Simulation summary

La₃Pd₄Si₂ (lanthanum palladium silicide) (C2/m)
functional: DFT (r2SCAN)
states at the Fermi level per eV per atom of its element (La 5d): 0.95
states at the Fermi level per eV per atom of its element (La 4f): 0.10
states at the Fermi level per eV per atom of its element (Pd 4d): 0.28
states at the Fermi level per eV per atom of its element (Si 3p): 0.82

ScNb₂Co₉ intermetallic (R3̄m)
functional: DFT (r2SCAN)
states at the Fermi level per eV per atom of its element (Sc 3d): 0.65
states at the Fermi level per eV per atom of its element (Nb 4d): 0.96
states at the Fermi level per eV per atom of its element (Co 3d): 0.95

MgAu₆Zn₈ intermetallic (R3̄)
functional: DFT (r2SCAN)
states at the Fermi level per eV per atom of its element (Au 5d): 0.049
states at the Fermi level per eV per atom of its element (Zn 3d): 0.007

SrRuGa₃ intermetallic (C2/m)
functional: DFT (r2SCAN)
states at the Fermi level per eV per atom of its element (Sr 4d): 0.093
states at the Fermi level per eV per atom of its element (Ru 4d): 0.10
states at the Fermi level per eV per atom of its element (Ga 4s): 0.003
states at the Fermi level per eV per atom of its element (Ga 4p): 0.051

tetragonal GaMnPt₂
functional: DFT (r2SCAN)
states at the Fermi level per eV per atom of its element (Pt 5d): 0.16
states at the Fermi level per eV per atom of its element (Mn 3d): 0.31
states at the Fermi level per eV per atom of its element (Ga 4s): 0.037
states at the Fermi level per eV per atom of its element (Ga 4p): 0.27

RbPtTeO6 (P312)
functional: DFT (r2SCAN)
states at the Fermi level per eV per atom of its element (Pt 5d): 0.33
states at the Fermi level per eV per atom of its element (Te 5s): 0.001
states at the Fermi level per eV per atom of its element (Te 5p): 0.014
states at the Fermi level per eV per atom of its element (O 2p): 0.097

ScTaGe (scandium tantalum germanide) (P4/nmm)
functional: DFT (r2SCAN)
states at the Fermi level per eV per atom of its element (Sc 3d): 0.69
states at the Fermi level per eV per atom of its element (Ta 5d): 0.48
states at the Fermi level per eV per atom of its element (Ge 4s): 0.006
states at the Fermi level per eV per atom of its element (Ge 4p): 0.070

Ti₄CN₂ (Cmcm)
functional: DFT (r2SCAN)
states at the Fermi level per eV per atom of its element (Ti 3d): 0.42
states at the Fermi level per eV per atom of its element (C 2p): 0.035
states at the Fermi level per eV per atom of its element (N 2p): 0.051

ZrRh₆Si₄ (zirconium rhodium silicide) (P6̄m2)
functional: DFT (r2SCAN)
states at the Fermi level per eV per atom of its element (Zr 4d): 0.57
states at the Fermi level per eV per atom of its element (Rh 4d): 0.37
states at the Fermi level per eV per atom of its element (Si 3p): 0.14

AlGaIr₂Co₂Mn₂ (P4̄m2)
functional: DFT (r2SCAN)
states at the Fermi level per eV per atom of its element (Mn 3d): 0.30
states at the Fermi level per eV per atom of its element (Co 3d): 0.30
states at the Fermi level per eV per atom of its element (Ir 5d): 0.28
states at the Fermi level per eV per atom of its element (Ga 4s): 0.021
states at the Fermi level per eV per atom of its element (Ga 4p): 0.17
states at the Fermi level per eV per atom of its element (Al 3p): 0.16

CaRhIrSi2 (I-4m2)
functional: DFT (r2SCAN)
states at the Fermi level per eV per atom of its element (Ca 3d): 0.22
states at the Fermi level per eV per atom of its element (Rh 4d): 0.21
states at the Fermi level per eV per atom of its element (Ir 5d): 0.23
states at the Fermi level per eV per atom of its element (Si 3p): 0.19

Pd8GeAs2 (C2/m)
functional: DFT (r2SCAN)
states at the Fermi level per eV per atom of its element (Pd 4d): 0.26
states at the Fermi level per eV per atom of its element (Ge 4s): 0.063
states at the Fermi level per eV per atom of its element (Ge 4p): 0.34
states at the Fermi level per eV per atom of its element (As 4s): 0.063
states at the Fermi level per eV per atom of its element (As 4p): 0.42

NbCoIrGa (I-4m2)
functional: DFT (r2SCAN)
states at the Fermi level per eV per atom of its element (Nb 4d): 0.31
states at the Fermi level per eV per atom of its element (Co 3d): 0.42
states at the Fermi level per eV per atom of its element (Ir 5d): 0.12
states at the Fermi level per eV per atom of its element (Ga 4s): 0.004
states at the Fermi level per eV per atom of its element (Ga 4p): 0.084

Y4CuZn2Al (R-3m)
functional: DFT (r2SCAN)
states at the Fermi level per eV per atom of its element (Y 4d): 1.00
states at the Fermi level per eV per atom of its element (Cu 3d): 0.14
states at the Fermi level per eV per atom of its element (Zn 3d): 0.017
states at the Fermi level per eV per atom of its element (Al 3p): 0.39

LaY3Mg4 (P4/mmm)
functional: DFT (r2SCAN)
states at the Fermi level per eV per atom of its element (La 5d): 1.36
states at the Fermi level per eV per atom of its element (La 4f): 0.13
states at the Fermi level per eV per atom of its element (Y 4d): 1.27

SrCa2Ag2 (I4/mmm)
functional: DFT (r2SCAN)
states at the Fermi level per eV per atom of its element (Sr 4d): 0.53
states at the Fermi level per eV per atom of its element (Ca 3d): 0.56
states at the Fermi level per eV per atom of its element (Ag 4d): 0.030

SrCa3Pt2 (Pmc21)
functional: DFT (r2SCAN)
states at the Fermi level per eV per atom of its element (Sr 4d): 0.30
states at the Fermi level per eV per atom of its element (Ca 3d): 0.23
states at the Fermi level per eV per atom of its element (Pt 5d): 0.066

GdMnSi (gadolinium manganese silicide) (P4/nmm)
functional: DFT (r2SCAN)
states at the Fermi level per eV per atom of its element (Gd 5d): 0.38
states at the Fermi level per eV per atom of its element (Gd 4f): 0.023
states at the Fermi level per eV per atom of its element (Mn 3d): 0.50
states at the Fermi level per eV per atom of its element (Si 3p): 0.078

Ta₅Rh intermetallic (Cmmm)
functional: DFT (r2SCAN)
states at the Fermi level per eV per atom of its element (Ta 5d): 0.59
states at the Fermi level per eV per atom of its element (Rh 4d): 0.33

CaPd₂Au₃ intermetallic (P6/mmm)
functional: DFT (r2SCAN)
states at the Fermi level per eV per atom of its element (Ca 3d): 0.12
states at the Fermi level per eV per atom of its element (Pd 4d): 0.17
states at the Fermi level per eV per atom of its element (Au 5d): 0.077

HgAg₂GeTeSe₃ (Cm)
functional: r2SCAN+rVV10
states at the Fermi level per eV per atom of its element (Ag 4d): 0.004
states at the Fermi level per eV per atom of its element (Hg 5d): 0.00
states at the Fermi level per eV per atom of its element (Ge 4s): 0.00
states at the Fermi level per eV per atom of its element (Ge 4p): 0.00
states at the Fermi level per eV per atom of its element (Te 5s): 0.00
states at the Fermi level per eV per atom of its element (Te 5p): 0.016

Y3PSe2 (Immm)
functional: DFT (r2SCAN)
states at the Fermi level per eV per atom of its element (Y 4d): 0.61
states at the Fermi level per eV per atom of its element (P 3p): 0.061
states at the Fermi level per eV per atom of its element (Se 4p): 0.065

ScHf₂Zr₃N₆ (scandium hafnium zirconium nitride) (C2/m)
functional: DFT (r2SCAN)
states at the Fermi level per eV per atom of its element (Sc 3d): 0.26
states at the Fermi level per eV per atom of its element (Hf 5d): 0.30
states at the Fermi level per eV per atom of its element (Zr 4d): 0.58
states at the Fermi level per eV per atom of its element (N 2p): 0.091

La₂Pt₃CuGe₄ (lanthanum platinum copper germanide) (P4̄m2)
functional: DFT (r2SCAN)
states at the Fermi level per eV per atom of its element (La 5d): 0.61
states at the Fermi level per eV per atom of its element (La 4f): 0.10
states at the Fermi level per eV per atom of its element (Pt 5d): 0.27
states at the Fermi level per eV per atom of its element (Cu 3d): 0.13
states at the Fermi level per eV per atom of its element (Ge 4s): 0.077
states at the Fermi level per eV per atom of its element (Ge 4p): 0.35

Ti2Zn2Sn (Cmmm)
functional: DFT (r2SCAN)
states at the Fermi level per eV per atom of its element (Ti 3d): 0.83
states at the Fermi level per eV per atom of its element (Zn 3d): 0.012
states at the Fermi level per eV per atom of its element (Sn 5s): 0.011
states at the Fermi level per eV per atom of its element (Sn 5p): 0.077

Mg6Ni2Ag (Immm)
functional: DFT (r2SCAN)
states at the Fermi level per eV per atom of its element (Ni 3d): 0.52
states at the Fermi level per eV per atom of its element (Ag 4d): 0.028

W₂CrAl intermetallic (Immm)
functional: DFT (r2SCAN)
states at the Fermi level per eV per atom of its element (W 5d): 0.33
states at the Fermi level per eV per atom of its element (Cr 3d): 0.26
states at the Fermi level per eV per atom of its element (Al 3p): 0.053

SrLaNi₂ intermetallic (Amm2)
functional: DFT (r2SCAN)
states at the Fermi level per eV per atom of its element (Sr 4d): 0.58
states at the Fermi level per eV per atom of its element (La 5d): 0.98
states at the Fermi level per eV per atom of its element (La 4f): 0.083
states at the Fermi level per eV per atom of its element (Ni 3d): 0.52

Ca₃Zn₄Ge₄ (calcium zinc germanide) (Immm)
functional: DFT (r2SCAN)
states at the Fermi level per eV per atom of its element (Ca 3d): 0.15
states at the Fermi level per eV per atom of its element (Zn 3d): 0.006
states at the Fermi level per eV per atom of its element (Ge 4s): 0.021
states at the Fermi level per eV per atom of its element (Ge 4p): 0.18

Ti₂Ge (titanium germanide) (Pnma)
functional: DFT (r2SCAN)
states at the Fermi level per eV per atom of its element (Ti 3d): 0.66
states at the Fermi level per eV per atom of its element (Ge 4s): 0.005
states at the Fermi level per eV per atom of its element (Ge 4p): 0.072

Ba4InSn (C2/c)
functional: DFT (r2SCAN)
states at the Fermi level per eV per atom of its element (Ba 5d): 0.33
states at the Fermi level per eV per atom of its element (In 5s): 0.025
states at the Fermi level per eV per atom of its element (In 5p): 0.60
states at the Fermi level per eV per atom of its element (Sn 5s): 0.016
states at the Fermi level per eV per atom of its element (Sn 5p): 0.24

PtTi₃Se₆ (platinum titanium selenide) (R3̄)
functional: DFT (r2SCAN)
states at the Fermi level per eV per atom of its element (Pt 5d): 0.41
states at the Fermi level per eV per atom of its element (Ti 3d): 0.65
states at the Fermi level per eV per atom of its element (Se 4p): 0.14